DFT results

r2SCAN run on Pt7Ce2Si4 in Pnma, orthorhombic finished: mean Bader charge (Ce) = 1.69 e, mean Bader charge (Pt) = -1.12 e, mean Bader charge (Si) = 1.11 e
r2SCAN run on Ni6MoSb in Pmm2, orthorhombic finished: nearest neighbours (Ni–Ni) = 2.47 Å, nearest neighbours (Mo–Ni) = 2.53 Å, nearest neighbours (Ni–Sb) = 2.55 Å
r2SCAN+rVV10 run on Sb4As3 in R-3m, rhombohedral finished: resistivity times mean free path along worst axis = 88.8 ×10⁻¹⁶ Ω m²
r2SCAN+rVV10 shifted to the HSE06 gap run on C17H15BrO in C2, monoclinic finished: refractive index at long wavelengths = 1.77, electronic permittivity = 3.13, refractive index at 589 nm = 1.81, birefringence at long wavelengths = 0.119, birefringence at 589 nm = 0.132, Abbe number = 27
r2SCAN run on FeYBN in P4/nmm, tetragonal finished: absorption of a small sphere in water (400 to 700 nm) = 17 μm²/μm³, absorption of a small sphere in water (700 to 1350 nm) = 8.8 μm²/μm³
r2SCAN run on AuCu2Pt8 in C2/m, monoclinic finished: mean interband ε2 from 800 to 2500 nm = 87
r2SCAN+rVV10 run on UPb3Tl2Se6 in C2/m, monoclinic finished: mean Bader charge (Tl) = 0.53 e, mean Bader charge (Pb) = 0.95 e, mean Bader charge (U) = 1.95 e, mean Bader charge (Se) = -0.98 e
r2SCAN run on Ag2Pd3Sr8 in Cmmm, orthorhombic finished: permittivity at 633 nm (ε1) = -7.4, permittivity at 633 nm (ε2) = 9.1